Calculated properties

Within HSE06+D3(BJ), a neutral Te vacancy (site 4 of 7) in HfZr3SeTe7 [Pm] (24-atom cell) is found to have a density of states within about 0.4 eV of the Fermi energy of 0.302 states/eV per atom.

Pt_Al in AlTi2C MAX phase [P6_3/mmc] (substituted fraction x = 1/8) was studied in optB88-vdW, where its density of states within about 0.4 eV of the Fermi energy equals 0.522 states/eV per atom.

Hf substituting for Sc (next to 12 Al, 1 La and 3 Sc) in LaSc3Al8 [P3m1] (1 in 9) was studied in PBEsol, where its density of states within about 0.4 eV of the Fermi energy equals 0.571 states/eV per atom.

P_Ru in ruthenium(IV) oxide [P4_2/mnm] (P doping level: 25%) was studied in PBEsol, where its density of states within about 0.4 eV of the Fermi energy equals 0.349 states/eV per atom.

Within PBEsol, Ge_Ni in CuAl2-type NiTa2 (substituted fraction x = 1/8) is found to have a density of states within about 0.4 eV of the Fermi energy of 0.871 states/eV per atom.

A neutral Pt vacancy (next to 6 Pt, 5 Rh and 1 Ru) in RuRh2Pt6 [C2/m] (36-atom cell) was studied in PBEsol, where its density of states within about 0.4 eV of the Fermi energy equals 1.414 states/eV per atom.

Au substituting for Si in 1T-SiTe2 [P-3m1] (5.56% Au) was studied in rVV10, where its density of states within about 0.4 eV of the Fermi energy equals 0.498 states/eV per atom.

In_Sn (12-fold site) in Sn3Y2Sb [I4_1/amd] (substituted fraction x = 1/12) was studied in HSE06, where its density of states within about 0.4 eV of the Fermi energy equals 0.328 states/eV per atom.

Within r²SCAN+SOC, Sb_Sn (next to 2 Ge and 2 Sn) in ordered Si0.5Ge0.25Sn0.25 [Pmm2] (substituted fraction x = 1/8) is found to have a density of states within about 0.4 eV of the Fermi energy of 0.184 states/eV per atom.

Within r2SCAN, neutral Al_Pt in Al2PtCo2Mo3 [Pm] (cell size N_atoms = 32) (remark: doubtful: the cell isn't fully relaxed) is found to have a density of states within about 0.4 eV of the Fermi energy of 0.705 states/eV per atom, a near-EF spin polarization of -18.89 %, a cell spin magnetic moment of 14.43 μB and a maximum local spin moment of 1.879 μB.

Pb_Ag in Cu2AgPt9 [P4/mmm] (substituted fraction x = 1/4) was studied in r²SCAN+SOC, where its density of states within about 0.4 eV of the Fermi energy equals 0.837 states/eV per atom.

Neutral Pt_i in ZnPt2ScSr [I-4m2] (cell size N_atoms = 25) was studied in HSE06, where its density of states within about 0.4 eV of the Fermi energy equals 0.412 states/eV per atom.

Neutral V_Cu in Al4CuCo2Ru [R-3m] (cell size N_atoms = 32) was studied in PBEsol, where its density of states within about 0.4 eV of the Fermi energy equals 0.544 states/eV per atom.

Neutral V_Au (site 2 of 2) in SnAu6Pd [P-6m2] (cell size N_atoms = 24) was studied in r2SCAN, where its density of states within about 0.4 eV of the Fermi energy equals 0.324 states/eV per atom.

Within PBEsol, Si_C (next to 3 Nb and 3 Zr) in Nb3ZrC4 [R-3m] (substituted fraction x = 1/16) is found to have a density of states within about 0.4 eV of the Fermi energy of 0.340 states/eV per atom.

Neutral antisite K on the Rb sublattice in F6KPdRb2 [I4/m] (30 atoms per supercell) was studied in r²SCAN-L, where its density of states within about 0.4 eV of the Fermi energy equals 0.304 states/eV per atom.

Within AM05, Ni_Pd (4-fold site) in Al4CuPd3La2 [P-4m2] (substituted fraction x = 1/12) is found to have a density of states within about 0.4 eV of the Fermi energy of 0.727 states/eV per atom.

Within r2SCAN, neutral V_Ca (next to 12 Au and 4 Sn) in Sn3Au8Ca3 [P-1] (cell size N_atoms = 28) is found to have a density of states within about 0.4 eV of the Fermi energy of 0.364 states/eV per atom.

Within r²SCAN+D3(BJ), Li_Mg in GaPt2Mg [I4/mmm] (substituted fraction x = 1/8) is found to have a density of states within about 0.4 eV of the Fermi energy of 0.213 states/eV per atom.

Within LDA, ZnPtSr [Pnma] is found to have a density of states within about 0.4 eV of the Fermi energy of 0.350 states/eV per atom.

Pt_Ag in AgY2Mg [Fm-3m] (substituted fraction x = 1/8) was studied in r2SCAN, where its density of states within about 0.4 eV of the Fermi energy equals 0.820 states/eV per atom.

Within r²SCAN+SOC, As_Sn (4-fold site) in Sn3GaRh4La2 [C222] (substituted fraction x = 1/9) is found to have a density of states within about 0.4 eV of the Fermi energy of 0.632 states/eV per atom.

Within PBEsol, neutral Vac_Se (next to 1 Fe and 2 V) in GaFeV3Se8 [R3m] (cell size N_atoms = 26) is found to have a density of states within about 0.4 eV of the Fermi energy of 0.480 states/eV per atom, a near-EF spin polarization of 5.26 %, a cell spin magnetic moment of 8.003 μB and a maximum local spin moment of 1.486 μB.

Within PBEsol, Hg_Zn (site 2 of 2) in Zn4Pd5Zr [P4/mmm] (substituted fraction x = 1/16) is found to have a density of states within about 0.4 eV of the Fermi energy of 0.436 states/eV per atom.